- Y-Zr-Cu-Ga compound YZrCu2Ga2 (P-6m2), (11-20) face, 8.5 Å slab: DFT (r2SCAN) surface energy σ 1.76 J m⁻²
- V-Au compound VAu3 (P63/mmc), (0001) face, 9.2 Å slab: CHGNet 0.3.0 (machine-learned potential) (remark: not the ground state) surface energy σ 0.37 J m⁻²